## Al4Se3S (P3m1)
DFT-LDA results
remark: without LO-TO splitting
highest optical phonon frequency at Γ: 478 cm^-1

## Pt4Bi7Sb (R3)
SevenNet-l3i5 (machine-learned potential) results
remark: without LO-TO splitting
highest optical phonon frequency at Γ: 148 cm^-1